Computed values

Compound & Symmetry & Theory & Remark & Result \\
\hline
TaW & Cmmm, No. 65 & r²SCAN & - & density of states within about 0.2 eV of the Fermi level 0.725 states/eV per atom; mean Fermi velocity 6.557 10⁵ m/s \\
Nb₂TiVSe₈ & C2/m, No. 12 & r²SCAN & doubtful: it includes the strain energy of another functional's geometry & formation energy -0.9 eV per atom \\